First-principles data

With r2SCAN+rVV10, we obtain for SiMe3(NMe2) adsorbed on GaAs(100)-(2×2), ending in As-S pairs (not dissociated, surface concentration 0.78E14 cm-2) a minimum non-bonding separation of adsorbate N from surface As of 3.01 Å, a largest Si-N bond length change upon adsorption of 0.024 Å and a largest C-H bond length change upon adsorption of 0.011 Å.